Simulation summary

Compound; Symmetry; Theory; Result
strontium rhodium niobium oxide Sr2RhNbO6; P21/m, No. 11; r2SCAN meta-GGA; E_f -2.7 eV atom⁻¹
Mn-Ni-Pt compound MnNi2Pt; P4/mmm, No. 123; r2SCAN meta-GGA; E_f -0.4 eV atom⁻¹
BaPb2(PF6)F5; Cmmm; r²SCAN+rVV10; atomic volume 14 Å3/atom
LiMn2NS; P4/mmm, No. 123; r2SCAN meta-GGA; E_f -0.8 eV atom⁻¹
hafnium zirconium oxide HfZrO4; P21, No. 4; r2SCAN meta-GGA; atomic volume 12 Å3/atom
NaBa2IO6; P21, No. 4; DFT (PBE); "volumetric mass density 5.16 g/cc; cohesion energy 4.16 eV atom⁻¹"
cobalt phosphide Co2P; Fm-3m, No. 225; r2SCAN meta-GGA; net magnetic moment μ 0.0 μB/atom
thallium lutetium telluride TlLuTe2; R-3m, No. 166; r2SCAN meta-GGA; atomic volume 34 Å3/atom